DFT results

[r2SCAN+U and HSE06] Ba2VOF6 [Cc]: max. thickness-shear k² = 4.0 %, maximum effective transverse piezoelectric stress constant of a clamped thin film = 0.38 C/m2, largest energy harvesting figure of merit e31,f²/ε = 1.6 GPa
[r2SCAN+U and HSE06] MgCoCr4O8 [I-4m2]: max. thickness-shear k² = 0.2 %, maximum effective transverse piezoelectric stress constant of a clamped thin film = 0.15 C/m2, largest energy harvesting figure of merit e31,f²/ε = 0.3 GPa
[r²SCAN] CdBeS2 [Pmc21]: max. thickness-shear k² = 1.3 %, maximum effective transverse piezoelectric stress constant of a clamped thin film = 0.30 C/m2, largest energy harvesting figure of merit e31,f²/ε = 1.2 GPa
[r2SCAN+rVV10 and r2SCAN] YBiTe3 [R3m]: max. thickness-shear k² = 3.9 %, maximum effective transverse piezoelectric stress constant of a clamped thin film = 0.50 C/m2, largest energy harvesting figure of merit e31,f²/ε = 0.72 GPa
[r²SCAN] zinc-blende BeS [F-43m]: max. thickness-shear k² = 1.0 %, maximum effective transverse piezoelectric stress constant of a clamped thin film = 0.24 C/m2, largest energy harvesting figure of merit e31,f²/ε = 0.9 GPa
[r²SCAN] Ba2NbO(PO4)2F [P21]: max. thickness-shear k² = 0.1 %, maximum effective transverse piezoelectric stress constant of a clamped thin film = 0.07 C/m2, largest energy harvesting figure of merit e31,f²/ε = 0.05 GPa
[r2SCAN+rVV10 and r2SCAN] AgAlSe2 [P-4m2]: max. thickness-shear k² = 1.5 %, maximum effective transverse piezoelectric stress constant of a clamped thin film = 0.19 C/m2, largest energy harvesting figure of merit e31,f²/ε = 0.46 GPa
[r2SCAN+U and HSE06] Ni2FeSbO6 [R3]: max. thickness-shear k² = 3.0 %, maximum effective transverse piezoelectric stress constant of a clamped thin film = 0.55 C/m2, largest energy harvesting figure of merit e31,f²/ε = 2.7 GPa
[r²SCAN] Mg3Si9B36C [R3m]: max. thickness-shear k² = 0.7 %, maximum effective transverse piezoelectric stress constant of a clamped thin film = 0.12 C/m2, largest energy harvesting figure of merit e31,f²/ε = 0.07 GPa
[r2SCAN and HSE06] Li3Nb4O12 [P1]: max. thickness-shear k² = 55.5 %, maximum effective transverse piezoelectric stress constant of a clamped thin film = 5.32 C/m2, largest energy harvesting figure of merit e31,f²/ε = 44.2 GPa
[r2SCAN+rVV10 and r2SCAN] WMo3Se2S6 [P-6m2]: max. thickness-shear k² = 0.0 %, maximum effective transverse piezoelectric stress constant of a clamped thin film = 0.05 C/m2, largest energy harvesting figure of merit e31,f²/ε = 0.02 GPa
[r²SCAN] ZrTiO4 [P1]: max. thickness-shear k² = 3.4 %, maximum effective transverse piezoelectric stress constant of a clamped thin film = 1.12 C/m2, largest energy harvesting figure of merit e31,f²/ε = 4.7 GPa
[r²SCAN] ZnS [P3m1]: max. thickness-shear k² = 0.4 %, maximum effective transverse piezoelectric stress constant of a clamped thin film = 0.15 C/m2, largest energy harvesting figure of merit e31,f²/ε = 0.31 GPa
[PBEsol+U] CrTaNbO6 [P42nm]: max. thickness-shear k² = 0.2 %, maximum effective transverse piezoelectric stress constant of a clamped thin film = 0.29 C/m2, largest energy harvesting figure of merit e31,f²/ε = 0.38 GPa
[r2SCAN and HSE06] Nd4FeOS6 [P63mc]: max. thickness-shear k² = 5.3 %, maximum effective transverse piezoelectric stress constant of a clamped thin film = 0.55 C/m2, largest energy harvesting figure of merit e31,f²/ε = 1.7 GPa
[r²SCAN] 8H-SiC [P63mc]: max. thickness-shear k² = 0.0 %, maximum effective transverse piezoelectric stress constant of a clamped thin film = 0.03 C/m2, largest energy harvesting figure of merit e31,f²/ε = 0 GPa
[r²SCAN] Zn3P2S8 [P-4n2]: max. thickness-shear k² = 0.0 %, maximum effective transverse piezoelectric stress constant of a clamped thin film = 0.00 C/m2, largest energy harvesting figure of merit e31,f²/ε = 0 GPa
[r²SCAN] CaCO3 [P321]: max. thickness-shear k² = 2.6 %, maximum effective transverse piezoelectric stress constant of a clamped thin film = 0.37 C/m2, largest energy harvesting figure of merit e31,f²/ε = 1.8 GPa
[r2SCAN+rVV10 and r2SCAN] MgSb2F12 [C2]: max. thickness-shear k² = 0.5 %, maximum effective transverse piezoelectric stress constant of a clamped thin film = 0.10 C/m2, largest energy harvesting figure of merit e31,f²/ε = 0.26 GPa
[r²SCAN] Ba3B6O11(OH)2 [Pc]: max. thickness-shear k² = 1.5 %, maximum effective transverse piezoelectric stress constant of a clamped thin film = 0.23 C/m2, largest energy harvesting figure of merit e31,f²/ε = 0.59 GPa
[r²SCAN] ordered Ge0.125Si0.875 [P-43m]: max. thickness-shear k² = 0.0 %, maximum effective transverse piezoelectric stress constant of a clamped thin film = 0.01 C/m2, largest energy harvesting figure of merit e31,f²/ε = 0 GPa
[r2SCAN+rVV10 and r2SCAN] luzonite-type In0.25Ga0.75As: max. thickness-shear k² = 0.5 %, maximum effective transverse piezoelectric stress constant of a clamped thin film = 0.18 C/m2, largest energy harvesting figure of merit e31,f²/ε = 0.3 GPa
[r²SCAN] ordered Cd0.5Zn0.5Se0.5S0.5 [R3m]: max. thickness-shear k² = 0.5 %, maximum effective transverse piezoelectric stress constant of a clamped thin film = 0.15 C/m2, largest energy harvesting figure of merit e31,f²/ε = 0.3 GPa
[r2SCAN+rVV10 and HSE06] CsCuCl3 [P6122]: max. thickness-shear k² = 0.0 %, maximum effective transverse piezoelectric stress constant of a clamped thin film = 0.02 C/m2, largest energy harvesting figure of merit e31,f²/ε = 0.01 GPa
[r2SCAN+rVV10 and r2SCAN] CdBr2 [P63mc]: max. thickness-shear k² = 0.1 %, maximum effective transverse piezoelectric stress constant of a clamped thin film = 0.02 C/m2, largest energy harvesting figure of merit e31,f²/ε = 0.01 GPa
[r2SCAN+U and PBEsol+U] SnV4S8 [F-43m]: max. thickness-shear k² = 0.2 %, maximum effective transverse piezoelectric stress constant of a clamped thin film = 0.15 C/m2, largest energy harvesting figure of merit e31,f²/ε = 0.19 GPa
[r2SCAN+rVV10 and PBEsol+U] MnGa2TeSe3 [P1]: max. thickness-shear k² = 0.5 %, maximum effective transverse piezoelectric stress constant of a clamped thin film = 0.14 C/m2, largest energy harvesting figure of merit e31,f²/ε = 0.21 GPa
[r²SCAN] Ca3GeS4 [Pmm2]: max. thickness-shear k² = 6.7 %, maximum effective transverse piezoelectric stress constant of a clamped thin film = 1.30 C/m2, largest energy harvesting figure of merit e31,f²/ε = 3.9 GPa
[r2SCAN and PBEsol+U] ScIn2CrS6 [R3]: max. thickness-shear k² = 1.2 %, maximum effective transverse piezoelectric stress constant of a clamped thin film = 0.46 C/m2, largest energy harvesting figure of merit e31,f²/ε = 1.2 GPa
[r²SCAN] Nb2Co2GaSb [I-42d]: max. thickness-shear k² = 3.8 %, maximum effective transverse piezoelectric stress constant of a clamped thin film = 1.23 C/m2, largest energy harvesting figure of merit e31,f²/ε = 5.0 GPa
[r2SCAN+rVV10 and r2SCAN] BaAg2SiSe3S [P1]: max. thickness-shear k² = 1.5 %, maximum effective transverse piezoelectric stress constant of a clamped thin film = 0.24 C/m2, largest energy harvesting figure of merit e31,f²/ε = 0.52 GPa
[r2SCAN and HSE06] BaCu2(TeO3)2Cl2 [P21]: max. thickness-shear k² = 0.7 %, maximum effective transverse piezoelectric stress constant of a clamped thin film = 0.13 C/m2, largest energy harvesting figure of merit e31,f²/ε = 0.22 GPa